Calculated properties

## NiFeInO4 [Pc]
r2SCAN+U results
maximum on-site magnetic moment: 3.85 μB
net magnetization: 0.00 T
ferromagnetic stabilization energy relative to the lowest competing magnetic order: -94 meV per magnetic atom
expt.: NiFeInO4 (Fd-3m): saturation moment per atom = 0.357 μB (slowly cooled from 1400 C)

## Mg3Mn2N4 [I4/mmm]
r²SCAN results
maximum on-site magnetic moment: 3.02 μB
net magnetization: 0.00 T
absolute value of the spin polarization at EF: 0.00 %
ferromagnetic stabilization energy relative to the lowest competing magnetic order: -54 meV per magnetic atom